With DFT (r2SCAN), we obtain for the (001) surface of PtAu5Cu6 (space group Immm) (17.7 Å film) a work function of 4.87 eV.

With hybrid DFT (HSE06), we obtain for BaTiBi₃(10-10) surface (space group P6₃/mmc) (19.5 Å film) a work function of 3.66 eV.

Calculations on a thin (110)-oriented layer of MgZrPd₂ (about 9 Å thick, with Zn for the outermost Mg) with DFT (r2SCAN) yield a work function of 4.08 eV.

With hybrid DFT (HSE06), we obtain for Hf₂CrIn(110) surface (space group P4/mmm) (11.5 Å film) (remark: doubtful) a work function of 4.36 eV.